Computed values

Compound	Case	Functional	Remark	Result
Y-substituted polar orthorhombic Hf0.5Zr0.5O2 with Y on 6.25% of cation sites and 1.56% of the O sites vacant to compensate it	film orientation (111), biaxial strain -2%, one Hf15Zr15Y2O63 SQS, switching path: uniform, via Pbcm, oxygen through the cation planes	LDA	not checked against measurements	switching barrier 133.3 meV per formula unit; energy of the reversed state relative to the start, with the dopants left in place 9.3 meV per formula unit; spontaneous polarization (half the charge switched along c) 65.5 μC/cm²
otherwise uncovered (10-10) GaN at a lateral lattice strain of +3.0%	reaction CH3* + H* → CH4(g) (recombinative desorption) at two bonded surface atoms (Ga-CH3 and N-H), surface cell area 1.40 nm²	r²SCAN+rVV10	-	Bader charge of the reacting Ga atom at the transition state 1.64 e; Bader charge of the reacting N atom at the transition state -1.60 e; Bader charge of the reacting H atom at the transition state 0.34 e; Bader charge of the reacting C atom at the transition state -0.45 e